Computed values

- amorphous InGaZnO4 (cooled at 270 K/ps), O atom (bonded to 1 In, 2 Ga and 1 Zn; 2.90 Å from the defect) at interstitial H (charge +1; as a hydroxyl; nearest metals Ga at 2.4 Å, Zn at 2.6 Å, Ga at 2.6 Å, In at 2.7 Å and In at 2.7 Å): r²SCAN (remark: not checked against measurements; a learned potential made the glass; without the cell's charged background, about 0.2 eV higher per unit of positive charge; with the core hole its sign may differ) O 1s BE shift (initial state only) vs. mean O BE of the defect-free film 0.53 eV, initial-state contribution to the O 1s binding energy shift, referenced to the same atom with no defect present -0.04 eV